When HgP2(0001) surface (P6_3/mmc, #194) is calculated with r2SCAN+rVV10, the γ_surf is 0.23 J/m^2.